tin(II) bromide (SnBr₂) (space group Pnma), -1.5% uniaxial strain along [001] / r2SCAN+rVV10 (remark: doubtful) / hole mass (harmonic mean over directions): 0.799 m_e
Ga₃N₂P (space group Cmc2₁) / DFT (PBEsol) / hole mass (harmonic mean over directions): 0.375 m_e